Simulation summary

| Formula | Functional | Average DOS within approximately ±0.2 eV of the Fermi level [states/eV per atom] | avg. Fermi velocity v_F [10⁵ m/s] |
|---|---|---|---|
| fcc W | r2SCAN | 1.275 | 4.648 |